In experiments on Ba3MgO9Sb2 (P63/mmc), the static permittivity is 21.5 (ceramic, at 5.1 GHz).
Task: estimate the r2SCANh result for 6H-perovskite Ba3MgO9Sb2.
Answer: static εr 16.6